Calculated properties

When the (11$\bar{2}$0) face of trigonal Cu$_3$Ca$_2$ [P$\bar{3}$m1, trigonal] (8.2 Å thick) is calculated with HSE, the workfunction is 3.3 eV.

When the (111) face of cubic tricopper silicide [Pm$\bar{3}$m, cubic] (4.2 Å thick) is calculated with HSE, the calculated band gap E$_g$ is 0.0 eV.

We ran TASK on cubic La$_3$MgO [Pm$\bar{3}$m, cubic] and found that its electronic density of states near the Fermi level (within about 0.4 eV) is 0.708 states/eV per atom.

When the (110) surface of AuAgIn [I4mm] (4.5 Å film) is calculated with LDA (remark: doubtful: it includes the strain energy of another functional's geometry), the surface energy per unit area is 1.1 J m-2.

We ran HSE12s on the (10$\bar{1}$0) face of trigonal Mo$_2$W$_3$Nb$_4$ [P$\bar{3}$m1, trigonal] (15.6 Å thick) and found that its electronic density of states near the Fermi level (within about 0.2 eV) is 0.644 states/eV per atom.

We ran r²SCAN on HfNbTa2C4 [P-1] and found that its electronic density of states near the Fermi level (within about 0.4 eV) is 0.294 states/eV per atom.

When trigonal ZrHfSe$_3$Te [P$\bar{3}$m1, trigonal] is calculated with r²SCAN, the electronic density of states near the Fermi level (within about 0.4 eV) is 0.185 states/eV per atom.

We ran r²SCAN+rVV10 on B substituting for Zn (site 2 of 2) in 4H-ZnS [P63mc] (1 in 16) (remark: doubtful: the moment doesn't fit the electron count, so bands are partly filled on this k-mesh) and found that its net spin magnetization integrated over the cell is 0.667 Bohr magnetons and its maximum local spin moment is 0.135 Bohr magnetons.

When TaTi2Ni3Al18 [C2] is calculated with EAM (force field), the v$_t$ (polycrystal) is 2.827 km s⁻¹ and the Debye temperature derived from elastic moduli is 373.4 K.

When the (10$\bar{1}$1) face of trigonal Mn$_2$SrF$_6$ [P$\bar{3}$1m, trigonal] (3.5 Å thick) is calculated with r²SCAN, the CBM depth below vacuum is 2.1 eV.

We ran GGA-PBEsol on tetragonal SnZnCuAgTe$_4$ [I$\bar{4}$, tetragonal] and found that its calculated E$_{gap}$ (HOMO-LUMO) is 0.000 eV.

We ran MGGAC on monoclinic InAuPd$_4$ [C2/m, monoclinic] and found that its electronic density of states near the Fermi level (within about 0.2 eV) is 0.385 states/eV per atom.

We ran PET-OMat-S (machine-learned potential) on hexagonal GaPtSc [P$\bar{6}$2m, hexagonal] and found that its Voigt–Reuss–Hill shear modulus is 50.42 GPa, its modulus of elasticity (Hill average) is 132.6 GPa, its elastic stiffness constant C$_{11}$ is 194.6 GPa, its elastic stiffness constant C$_{12}$ is 92.13 GPa, its elastic stiffness constant C$_{13}$ is 93.06 GPa and its elastic stiffness constant C$_{33}$ is 141.4 GPa.

We ran LDA on the (10-10) surface of LiSbF6 [R-3] (4.5 Å film) and found that its CBM depth below vacuum is 6.2 eV.

We ran HSE on tetragonal PdNbHf [P4/nmm, tetragonal] and found that its electronic density of states near the Fermi level (within about 0.2 eV) is 0.635 states/eV per atom.

We ran r²SCAN+SOC on a neutral V$_\text{N}$ center (site 2 of 4) in monoclinic Zr$_8$N$_7$ [C2/m, monoclinic] (30-atom supercell) and found that its electronic density of states near the Fermi level (within about 0.4 eV) is 0.346 states/eV per atom.

When a neutral V$_\text{Ta}$ center (next to 3 Hf, 4 Si and 8 Ta) in orthorhombic Ta$_3$HfSi$_2$ [Fmm2, orthorhombic] (36-atom host supercell, chemical potentials taken from the elemental phases) is calculated with HSE (remark: doubtful: it includes the strain energy of another functional's geometry), the ΔE$_f$ is 2.8 eV.

We ran r²SCAN on Ti8C2N [C2/m] and found that its mean atomic volume is 14 A^3/atom.

When a neutral V$_\text{Ni}$ center (site 1 of 3) in tetragonal trinickel silicide [I4/mmm, tetragonal] (32-atom supercell) is calculated with GGA-PBEsol, the electronic density of states near the Fermi level (within about 0.4 eV) is 0.914 states/eV per atom.

When orthorhombic Mn$_4$Sr$_2$SiGe$_3$ [Amm2, orthorhombic] is calculated with r²SCAN, the average distance from Si to its 4 nearest neighbors is 2.538 Å.

We ran r²SCAN on a neutral Hg$_\text{Cd}$ center (next to 2 S and 2 Te) in monoclinic HgCdSTe [Pm, monoclinic] (24-atom supercell) and found that its mean radial displacement of the defect's first coordination shell (positive outward) is 0.021 Å and its largest displacement of a host atom is 0.055 Å.

When a Ta$_\text{V}$ center in monoclinic VZr$_2$NaF$_{11}$ [C2/m, monoclinic] (substituted fraction x = 1/4) is calculated with HSE12, the calculated maximum gap around the Fermi energy is 2.171 eV, the calculated E$_{gap}$ (HOMO-LUMO) is 1.426 eV, the net spin magnetization integrated over the cell is 6 Bohr magnetons and the maximum local spin moment is 2.470 Bohr magnetons.

We ran r²SCAN+SOC on Zr2InAl [P4/mmm] and found that its electronic density of states near the Fermi level (within about 0.4 eV) is 0.625 states/eV per atom.

When orthorhombic Mg$_3$CaF$_8$ [Immm, orthorhombic] is calculated with HSE06+BSE, the refractive index at 589 nm including excitonic effects is 1.451.